Simulation summary

| formula | symmetry | theory | result |
|---|---|---|---|
| AgCu3 | No. 12 | r2SCAN meta-GGA | ρλ along the worst axis 9.73 ×10⁻¹⁶ Ω m² |
| As4Pt4Sr3 | No. 47 | r2SCAN meta-GGA | ρλ along the worst axis 35.4 ×10⁻¹⁶ Ω m² |
| SScY | No. 156 | r2SCAN meta-GGA | 4d-projected local density of states at the Fermi level per eV per yttrium atom 0.61; 3d-projected local density of states at the Fermi level per eV per scandium atom 0.73; 3p-projected local density of states at the Fermi level per eV per sulfur atom 0.048 |
| SeTa2 | No. 12 | r2SCAN meta-GGA | avg. Bader charge (Ta) 0.52 e; avg. Bader charge (Se) -1.04 e |